Computed values

calcium indium oxide (No. 227), vacancy on the calcium sublattice (V_Ca), in the growth environment that most promotes this defect by r²SCAN with HSE06 band edges -> formation energy for E_F in the middle of the band gap 3.99 eV
Ba2MgC6O6N6 (No. 148), interstitial hydrogen atom (H_i), in the growth environment that most promotes this defect by r²SCAN with HSE06 band edges -> formation energy for E_F in the middle of the band gap 1.12 eV
zincblende magnesium selenide, oxygen incorporated on the selenium sublattice (O_Se), in the growth environment that most promotes this defect by r²SCAN+rVV10 with HSE06 band edges -> formation energy for E_F in the middle of the band gap 1.61 eV
TlLaGeSe4 (No. 61), interstitial hydrogen atom (H_i), in the growth environment that most promotes this defect by r²SCAN+rVV10 with HSE06 band edges -> formation energy for E_F in the middle of the band gap 1.38 eV